DFT results

## MoWS$_3$Se (C2/m), nanosheet, 1L
r2SCAN+D3(BJ) results
remark: doubtful
IP: 5.67 eV

## Cr3Si-type PtNb$_3$
BLYP results
electronic density of states near the Fermi level (within about 0.4 eV): 1.196 states/eV per atom

## Si$_3$C$_2$Sn (P3m1), point defect P$_{\mathrm{C}}$ (site 2 of 4), 1 in every 12 substituted
r2SCAN results
electronic density of states near the Fermi level (within about 0.4 eV): 0.091 states/eV per atom

## Cu$_2$LaF$_6$ (110) surface (C2/m), 7.4 Å slab
HISS results
calculated band gap: 0.91 eV

## ZrHf$_3$O (Pm$\bar{3}$m)
r2SCAN+rVV10 results
formation energy per atom: -1.15 eV atom⁻¹

## Ni$_2$Pt, (001)-oriented slab, thickness ≈ 11 Å, Co substituted for the outermost Ni
PBEsol results
average nearest-neighbor distance ⟨d$_{NN}$⟩: 2.502 angstrom
distance between the outermost atomic planes: 9.048 angstrom
distance from a substituent to the closest unsubstituted atom of the slab: 2.456 angstrom

## AlTa$_2$Zr$_2$C$_3$ (P3m1), point defect B$_{\mathrm{C}}$ (site 4 of 6), 1 in every 24 substituted
PBEsol results
electronic density of states near the Fermi level (within about 0.4 eV): 0.320 states/eV per atom

## K$_2$UO$_4$ (potassium uranate) (I4/mmm), (001) slab, 19.8 Å slab
PBEsol results
E$_{vac}$ − E$_{CBM}$: 2.07 eV

## AlPd$_4$ (P2$_1$3)
r2SCAN results
a-axis length: 6.650 angstrom

## Al5As4Sb (Imm2), neutral Sb-on-Al antisite (next to 4 As), 30-atom cell
LDA results
calculated E$_{LUMO}$ − E$_{HOMO}$: 0.175 eV

## ZnHg$_2$CdTe$_4$ (R3m), neutral point defect Hg$_{\mathrm{Zn}}$, 32 atoms per supercell, pure elements as reference
SevenNet-l3i5 (machine-learned potential) results
ΔE$_f$: 0.51 eV

## ZnNiRh$_4$, (100)-oriented slab, with a thickness of about 13 Å, orientation given in the ordered crystal's own axes
HSE12s results
electronic density of states near the Fermi level (within about 0.2 eV): 0.734 states/eV per atom

## Ga$_2$Mn$_2$Si (P$\bar{3}$m1)
SevenNet-0 (machine-learned potential) results
bulk modulus B: 92 GPa

## Ba$_4$PoI$_4$ (C2/m), point defect Te$_{\mathrm{I}}$ (5-fold site), 1 in every 12 substituted
PET-MAD-S 1.6 (machine-learned potential) results
energy of substitution: -1.06 eV

## chalcopyrite copper indium diselenide (I$\bar{4}$2d), point defect Ag$_{\mathrm{Cu}}$, 1 in every 10 substituted
LDA results
remark: doubtful: it includes the strain energy of another functional's geometry
energy of substitution: 0.30 eV

## Bi$_2$LaLi$_2$Na (C2/m), neutral point defect v$_{\mathrm{Bi}}$, 24 atoms per supercell, pure elements as reference
r2SCAN results
ΔE$_f$: 3.67 eV